Calculated properties

| formula | symmetry | theory | relative total energy (Pnma phase taken as zero) [meV per atom] |
|---|---|---|---|
| titanium(IV) oxide (anatase) | - | Buckingham (force field) | -242.9 |
| tetragonal strontium zirconium trioxide | I4/mcm | vdW-DF-C09 | 9.29 |